Calculated properties

When a Cl atom (in Cl2Ti; bonded to Ti; accepting an H bond from O; one of 2 alike) of the adsorbed product of the step O-H* + O-TiCl3* → (O)2TiCl2* + HCl (earlier: TiCl4 binds at O-H and loses Cl as HCl) on hydroxylated (0001) surface of α-Al<sub>2</sub>O<sub>3</sub> with a bridging OH density of 15.3 nm⁻² (coverage 0.73 × 10¹⁴ cm⁻²) is calculated with r2SCAN on r2SCAN+rVV10 geometries (remark: the product may have lower forms), the atoms-in-molecules (AIM) charge on Cl in the ground state is -0.68 e, the Cl Bader charge (core-hole state, incl. hole charge) is 0.05 e, the extra electrons in the adsorbate's Bader volumes with the core hole relative to the ground state (overestimate of charge transfer) is 0.27 and the range (max − min) of Cl 2p3/2 shifts over like atoms in the initial-state approximation is 0.22 eV.
We ran TASK on a regular O atom (as a self-trapping site) near the interface of amorphous HfO2 on amorphous SiO2 (at a depth of 4.6 Å in amorphous HfO<sub>2</sub> from interface 2, 2-fold coordinated by Hf) (remark: one site in one model; shallow levels aren't counted; the defect moves or rebonds away from this site; a charge that is stable in HSE06 wasn't tried in r2SCAN) and found that its energetically favored charge state with the Fermi level at the top of the valence band of amorphous HfO<sub>2</sub> is 3 e and its q(E<sub>F</sub> = E<sub>CBM</sub>), a-HfO<sub>2</sub> is 0.00 e.
When the reaction Si-Si + HCl → Si-Cl + H-Si of one molecule with one Si-Si bond in amorphous SiOₓ with x = 1.5 (modelled as Si44O66) (at one 2.42 Å bond picked for a low product, with the attacked Si bonded to 2 O and 2 Si, and the leaving Si to 2 O and 2 Si at angles of 102°, 111° and 117° to the bond) is calculated with r2SCAN+rVV10 (remark: this method missed its lab check on reaction energies; the glass is a bond-switching model), the free energy change of the reaction at 25 °C with every gaseous species at 1 bar is -0.63 eV, the free energy change of the reaction at 400 °C with every gaseous species at 1 bar is -0.03 eV and the free energy change of the reaction at 900 °C with every gaseous species at 1 bar is 0.75 eV.
We ran DFT-PBEsol on an adsorbed tantalum cluster of 5 atoms on single-layer WS<sub>2</sub> (lowest-energy isomer identified, without surface reaction) (remark: the same calculation in r2SCAN+rVV10 missed its lab check; the intact adatom is only metastable) and found that its cluster binding energy per atom vs. separated adatoms on the surface (positive = bound) is 3.26 eV.
We ran DFT-HSE06 on O vacancy with added N near the amorphous Al<sub>2</sub>O<sub>3</sub>/amorphous InGaZnO<sub>4</sub> interface (z = 0.7 Å into amorphous InGaZnO<sub>4</sub>, with z = 0 at interface 2) (remark: one site in one model; a metastable level; the glass itself may hold the carrier; the passivant doesn't stay bonded at the defect; includes a wider rearrangement of the stack; an unsure charge correction; its depth differs with its charge; this method missed its lab check) and found that its (+5/+4) charge transition level above the VBM of amorphous InGaZnO<sub>4</sub> is 1.95 eV.
When the ligand transfer F* + Ga(NMe2)3 → NMe2* + GaF(NMe2)2, which hands NMe2 to a top Ga atom (originally bonded to 3 F and 2 O) on fluorinated β-Ga2O3(010), with 11.6 F per nm² (1.37 nm² cell) is calculated with r2SCAN+rVV10 (remark: the surface is metastable, as it has a lower form), the N-Ga distance of the newly formed bond in the product is 2.03 angstrom.
When V<sub>Ti</sub> in anatase (TiO<sub>2</sub>) (net magnetization 1 μB (q = -3), 0 μB (q = -4)) is calculated with DD-r2SCAN (remark: one charge is never the lowest (negative U); from an extrapolated curve; such values missed their lab check), the relaxation energy in charge state -3, from the equilibrium geometry of charge state -4 is 1.34 eV and the Huang–Rhys factor S for relaxation in charge state -3 from the geometry of charge state -4 is 28.
When an adsorbed C atom on Al<sub>3</sub>Ta(110) with Al termination (lowest-energy site at a coverage of 1.4 C/nm²) is calculated with BEEF-vdW on rescaled rev-vdW-DF2 geometries (remark: the same calculation in rev-vdW-DF2 missed its lab check on pure metals), the adsorption energy E<sub>ads</sub> of C referenced to CH<sub>4</sub>(g) − 2 H<sub>2</sub>(g) (negative when exothermic) is 2.76 eV.
We ran DFT-r2SCAN on a Ga atom (bonded to 5 O; to 4 O without the defect; 2.41 Å from the defect) at interstitial H (charge -1; as a hydroxyl; nearest metals Ga at 2.4 Å, Zn at 2.5 Å, Zn at 3.1 Å, Ga at 3.1 Å and Zn at 3.2 Å) in amorphous Ga-Zn oxide (Ga:Zn = 2:1) (remark: not checked against measurements; a learned potential made the glass; it may ionize in a larger cell; metals trap two of the electrons; without the cell's charged background, about 0.2 eV higher per unit of positive charge; with the core hole its sign may differ) and found that its initial-state gallium 1s core-electron binding energy minus its mean value in the film without defects is 0.03 eV and its defect-induced initial-state shift in the Ga 1s binding energy of the same atom is -0.17 eV.
We ran harmonic transition-state theory on rev-vdW-DF2 on CH<sub>3</sub>CH<sub>2</sub>I(ads) → CH<sub>3</sub>CHI(ads) + H(ads) on Rh(111) at a CH<sub>2</sub>CHCH<sub>2</sub> precoverage of 3.0 nm⁻² (cell cross-section 1.01 nm^2) (remark: this method missed its lab check on clean surfaces' barriers; the barrier may be too high, as the path starts above the reactants' lowest state; any barrier to entering the layer is left out) and found that its log10 of the probability of reaction per impinging gas molecule at 300 °C, provided the layer does not block it is -3.1.
We ran rev-vdW-DF2 on the reaction ScBr3* + Si* → ScBr2* + SiBr* on Sc/Si-terminated ScSi(010) (axes c < a < b) (remark: this method missed its lab check) and found that its activation barrier with respect to the separately adsorbed reactants is 1.71 eV.
We ran r2SCAN + transition-state theory with a kT/h prefactor on a dangling bond on a Ge atom back-bonded to two Ge and one Si, near the interface between SiO<sub>2</sub> and unstrained Si<sub>0.25</sub>Ge<sub>0.75</sub>(001) (0.5 Å into the Si0.25Ge0.75 from interface 2, total charge 0, reaction: Ge• + HCl → Ge-Cl + H) (remark: one path at one site in one model; a route with other bond changes is lower; not checked against measurements) and found that its log10 of the forward rate constant (s⁻¹) from the ZPE-corrected barrier at 125 °C is -0.3 and its log10 of the forward rate constant (s⁻¹) from the ZPE-corrected barrier at 400 °C is 5.3.
When Mg on Si's site next to a vacancy of O in α-quartz SiO2 (P3221) (net spin 1 μB at charge +1 and 0 μB at charge 0) is calculated with DD-r2SCAN + one-dimensional multiphonon theory with HSE06 coupling (remark: from an extrapolated curve; such values missed their lab check badly, and real capture can be far faster), the direct multiphonon hole capture cross-section at 300 K, charge state 0 is 3e-20 cm².
We ran DFT-r2SCAN on an O atom (bonded to 2 In and 1 Ga; 3.91 Å from the defect) at interstitial H (charge +1; as a hydroxyl; nearest metals In at 2.4 Å, In at 2.6 Å, In at 2.6 Å, In at 2.8 Å and In at 2.9 Å) in a-InGaO (In:Ga = 3:1) (remark: not checked against measurements; a learned potential made the glass; without the cell's charged background, about 0.2 eV higher per unit of positive charge; with the core hole its sign may differ) and found that its initial-state oxygen 1s core-electron binding energy minus its mean value in the film without defects is -0.17 eV and its defect-induced initial-state shift in the O 1s binding energy of the same atom is 0.10 eV.
We ran DFT-PBEsol on a single Co adatom at an A step (with a square microfacet) of Ru(0001) (remark: the same calculation in r2SCAN+rVV10 missed its lab check on barriers) and found that its activation energy for adatom hopping on the upper terrace is 0.362 eV, its E<sub>a</sub> for hopping along the step foot is 0.925 eV, its step-down diffusion barrier via the hopping mechanism, relative to the upper-edge site is 0.738 eV, its Ehrlich–Schwoebel barrier for hopping (step-descent saddle energy minus terrace saddle energy) is 0.543 eV, its step-down diffusion barrier via atomic exchange, relative to the upper-edge site is 0.717 eV and its additional step-edge barrier for exchange descent, taken as descent saddle energy minus terrace saddle energy is 0.521 eV.
When the TaBr<sub>5</sub> + CH<sub>3</sub>SH → Ta(CH<sub>3</sub>S)Br<sub>4</sub> + HBr protolysis transition state in the gas phase (on the singlet potential energy surface) is calculated with ωB97X-D3(BJ), the bond-forming H···Br distance is 1.51 angstrom and the Mayer bond order of the developing hydrogen–bromine bond is 0.73.